DFT results

According to HSE06-D3(BJ)//r2SCAN+rVV10, the etch step (*O)3SiCl + HF(g) + H2O(g) → (*O)2SiClF + *OH + H2O(g) (HF breaking the Si-O back bond, with H2O as the proton's relay) on α-cristobalite SiO2(101) with a surface Cl concentration of 4.9 × 10¹⁴ atoms/cm² (cell area 1.63 nm²) (remark: r2SCAN+rVV10 missed its lab check on barriers) has an E_act (adsorbed reactants → TS) of 1.01 eV and a barrier height relative to the separated reactants of 0.30 eV.